Simulation summary

sinoite (disilicon dinitride oxide), Co_Si, charge state 0, total spin 5/2, approximate point group C1 | DD-PBE0 on HSE06 geometries | total spin population on the Co atoms 3.24 electrons | total spin population on the N atoms 1.36 electrons | total spin population on the O atoms 0.30 electrons | total spin population on the Si atoms 0.11 electrons